Computed values

ωB97X-D3(BJ) predicts that the gas-phase ligand exchange Ru(MeCp)2 + Al(CH3)3 → Ru(MeCp)(CH3) + Al(MeCp)(CH3)2 has an entropy of the singlet transition state for step 1 of 2 relative to the separated reactants at 298 K and 1 bar of -188.9 J/(mol K) and a ZPE contribution to ΔH‡ referenced to infinitely separated reactants (singlet channel, step 1 of 2) of 3.3 kJ/mol.

ωB97X-D3(BJ) predicts that the gas-phase protolysis SiH(N(CH3)2)3 + HBr → SiHBr(N(CH3)2)2 + HN(CH3)2 has an entropy of the singlet transition state for step 2 of 2 relative to the separated reactants at 298 K and 1 bar of -158.7 J/(mol K) and a ZPE contribution to ΔH‡ referenced to infinitely separated reactants (singlet channel, step 2 of 2) of 24.3 kJ/mol.

ωB97X-D3(BJ) gives the gas-phase ligand-exchange reaction MoBr4 + BCl3 → MoBr3Cl + BBrCl2 a TS entropy for step 2 of 2 at 298 K and 1 bar relative to the separated reactants, triplet path of -160.3 J/(mol K) and a zero-point contribution to the transition-state enthalpy relative to the separated reactants, triplet path, step 2 of 2 of 0.7 kJ/mol.

ωB97X-D3(BJ) predicts that the insertion reaction NiCl2 + SiHCl → Ni(SiHCl2)Cl in the gas phase (remark: spin-contaminated) has a transition-state entropy at 298 K and 1 bar relative to the separated reactants, singlet path of -159.5 J/(mol K) and a ΔZPE‡, singlet, vs. separated reactants of 6.9 kJ/mol.

ωB97X-D3(BJ) predicts that the gas-phase reaction Hf(CH3O)(MeCp)2(CH3) + cyclo[OSiH2OSiH2OSiH2] → Hf(OSiH2OSiH2OSiH2CH3)(CH3O)(MeCp)2 (second reactant: a molecular model of a siloxane ring of three Si; surface modeled: silica) has a transition-state entropy at 298 K and 1 bar relative to the separated reactants, singlet path of -224.3 J/(mol K) and a ΔZPE‡, singlet, vs. separated reactants of 10.0 kJ/mol.

ωB97X-D3(BJ) gives the gas-phase ligand exchange TaH3Cp2 + AlCl3 → TaH3CpCl + AlCpCl2 an entropy of the singlet transition state for step 2 of 2 relative to the separated reactants at 298 K and 1 bar of -168.0 J/(mol K) and a ZPE contribution to ΔH‡ referenced to infinitely separated reactants (singlet channel, step 2 of 2) of 0.1 kJ/mol.